First-principles data

When the gas-phase reaction NbF5(PH3) → NbF5 + PH3 is calculated with a collision-limit estimate on PBE0-D3(BJ) (remark: not checked against measurements), the log10 of an upper bound on the high-pressure rate constant in s⁻¹ at 200 °C is 11.5, the log10 of an upper bound on the high-pressure rate constant in s⁻¹ at 300 °C is 12.4 and the log10 of an upper bound on the high-pressure rate constant in s⁻¹ at 400 °C is 13.0.

We ran a collision-limit estimate on CCSD(T)//PBE0-D3(BJ) on the gas-phase reaction WCl5(NMe2) → WCl5 + NMe2 (remark: not checked against measurements; spin-orbit coupling is treated only roughly) and found that its log10 of an upper bound on the high-pressure rate constant in s⁻¹ at 300 °C is -0.4 and its log10 of an upper bound on the high-pressure rate constant in s⁻¹ at 400 °C is 2.5.

When the gas-phase reaction Ge(iPr-amd)2 → Ge(iPr-amd) + iPr-amd (iPr-amd: N,N'-diisopropylacetamidinato) is calculated with a collision-limit estimate on ωB97M(2)//PBE0-D3(BJ) (remark: not checked against measurements), the log10 of an upper bound on the high-pressure rate constant in s⁻¹ at 400 °C is -1.4.

When the gas-phase reaction InMe2(NiPr2) → InMe2 + NiPr2 is calculated with a collision-limit estimate on ωB97M-V//PBE0-D3(BJ) (remark: not checked against measurements), the log10 of an upper bound on the high-pressure rate constant in s⁻¹ at 400 °C is 0.1.

When the gas-phase reaction TiMe(NMe2)3 → TiMe(NMe2)2 + NMe2 is calculated with a collision-limit estimate on ωB97M(2)//PBE0-D3(BJ) (remark: not checked against measurements), the log10 of an upper bound on the high-pressure rate constant in s⁻¹ at 400 °C is -6.9.

When the gas-phase reaction Cu(allyl) → Cu + allyl is calculated with a collision-limit estimate on CCSD(T)//PBE0-D3(BJ) (remark: not checked against measurements; the program warned about an electronic state), the log10 of an upper bound on the high-pressure rate constant in s⁻¹ at 200 °C is -5.3, the log10 of an upper bound on the high-pressure rate constant in s⁻¹ at 300 °C is -1.6 and the log10 of an upper bound on the high-pressure rate constant in s⁻¹ at 400 °C is 0.9.

We ran a collision-limit estimate on PBE0-D3(BJ) on the gas-phase reaction Ni(PF3)4 → Ni(PF3)3 + PF3 (remark: not checked against measurements) and found that its log10 of an upper bound on the high-pressure rate constant in s⁻¹ at 200 °C is 3.5, its log10 of an upper bound on the high-pressure rate constant in s⁻¹ at 300 °C is 6.5 and its log10 of an upper bound on the high-pressure rate constant in s⁻¹ at 400 °C is 8.5.

When the gas-phase reaction Sb(CF3)3 → Sb(CF3)2 + CF3 is calculated with a collision-limit estimate on ωB97M(2)//PBE0-D3(BJ) (remark: not checked against measurements), the log10 of an upper bound on the high-pressure rate constant in s⁻¹ at 300 °C is -1.1 and the log10 of an upper bound on the high-pressure rate constant in s⁻¹ at 400 °C is 2.1.

When the gas-phase reaction MoCl5(PH3) → MoCl5 + PH3 is calculated with a collision-limit estimate on ωB97M(2)//PBE0-D3(BJ) (remark: not checked against measurements), the log10 of an upper bound on the high-pressure rate constant in s⁻¹ at 200 °C is 10.3, the log10 of an upper bound on the high-pressure rate constant in s⁻¹ at 300 °C is 11.6 and the log10 of an upper bound on the high-pressure rate constant in s⁻¹ at 400 °C is 12.5.

When the gas-phase reaction [Sr(OMe)2]2 → 2 Sr(OMe)2 is calculated with a collision-limit estimate on ωB97M-V//PBE0-D3(BJ) (remark: not checked against measurements), the log10 of an upper bound on the high-pressure rate constant in s⁻¹ at 300 °C is -2.0 and the log10 of an upper bound on the high-pressure rate constant in s⁻¹ at 400 °C is 1.2.

We ran a collision-limit estimate on CCSD(T)//PBE0-D3(BJ) on the gas-phase reaction Mo(CO)5(NCMe) → Mo(CO)5 + MeCN (NCMe: acetonitrile) (remark: not checked against measurements) and found that its log10 of an upper bound on the high-pressure rate constant in s⁻¹ at 200 °C is 3.7, its log10 of an upper bound on the high-pressure rate constant in s⁻¹ at 300 °C is 6.2 and its log10 of an upper bound on the high-pressure rate constant in s⁻¹ at 400 °C is 7.9.

We ran a collision-limit estimate on r2SCAN-D4//PBE0-D3(BJ) on the gas-phase reaction Rh(C5Me5)(CO)2 → Rh(CO)2 + C5Me5 (remark: not checked against measurements) and found that its log10 of an upper bound on the high-pressure rate constant in s⁻¹ at 200 °C is -18.2, its log10 of an upper bound on the high-pressure rate constant in s⁻¹ at 300 °C is -11.5 and its log10 of an upper bound on the high-pressure rate constant in s⁻¹ at 400 °C is -6.8.

When the gas-phase reaction YCp2Br → YCp2 + Br is calculated with a collision-limit estimate on CCSD(T)//PBE0-D3(BJ) (remark: not checked against measurements; the program warned about an electronic state), the log10 of an upper bound on the high-pressure rate constant in s⁻¹ at 200 °C is -36.3, the log10 of an upper bound on the high-pressure rate constant in s⁻¹ at 300 °C is -27.1 and the log10 of an upper bound on the high-pressure rate constant in s⁻¹ at 400 °C is -20.6.